Computed values

* Ag2Zn8Ga (space group #12): r²SCAN+rVV10 heat of formation 0.03 eV/atom
* Ru6Co8CuAg (space group P1): DFT-PBEsol heat of formation 0.23 eV/atom